DFT results

Calculations on TiTaNbC₃ (titanium tantalum niobium carbide) (space group No. 164) with DFT-PBE yield a density of states within about 0.4 eV of the Fermi level of 0.315 states/eV per atom.

Calculations on MgGa₂H₈ (magnesium gallium hydride) (space group No. 164) with PET-OMat-S (machine-learned potential) (remark: doubtful: it includes the strain energy of another functional's geometry) yield a formation energy of 0.01 eV per atom.